Calculated properties

- Co₄MgO₈ (space group C2/m): r2SCAN+U antiferromagnetic-to-paramagnetic transition temperature 62 K, mean-field transition temperature TMF 112 K, Weiss temperature -54 K, spin-wave bandwidth 68 meV, maximum magnon velocity 22 km/s, lowest spin-wave speed c_min 4.1 km/s
- Ga₃Mg₁₂Zn (space group P4/mmm): r2SCAN interband ε2 at 0.5 eV 98, interband ε2 at 0.75 eV 46, interband ε2 at 1 eV 40, interband ε2 at 1.25 eV 48, interband ε2 at 1.5 eV 38, interband ε2 at 2 eV 15